Crystal	Space group	Case	Theory	Remark	Result
ordered ZrMo0.5W0.5Si4	C222	-	DFT (PBE)	-	N(E) within ~0.4 eV of E_F 0.311 states/eV per atom
ordered W0.5Mo0.5VO4	Cmmm	-	PET-OMat-S (machine-learned potential)	doubtful: it relaxed to a cell whose proportions differ from the given one's by over 8%	frequency of the lowest Γ-point optical mode (negative values denote imaginary frequencies) 133.1 cm⁻¹
CdCl2 (cadmium dichloride)	R-3m	-1% biaxial strain parallel to (0001)	PBE+D3(BJ)	without LO-TO splitting	highest-frequency Γ mode without LO–TO splitting 227 cm⁻¹
GaS	-	sheet	DFT (PBEsol)	-	E_f -0.7 eV per atom
ZnSe (zinc monoselenide)	P63/mmc	-	PET-MAD-S 1.6 (machine-learned potential)	doubtful: it includes the strain energy of another functional's geometry	energy relative to zinc blende 339.9 meV per atom
ordered Cd0.75Hg0.25S0.375Se0.625	R3m	-	DFT (PBEsol)	-	density 7.580 g/cc; avg. NN distance r_NN 2.758 Å; lattice parameter a 3.922 Å; lattice constant c 77.30 Å; ⟨d_NN⟩ (Hg site, 6-fold coordination) 2.794 Å
Pb3GeS2Te2	P4/mmm	-	DFT (PBE)	-	E_f -0.3 eV per atom
WSe3	Pm-3m	-	DFT (PBE)	doubtful	Fermi-surface average of v_F 5.330 10⁵ m/s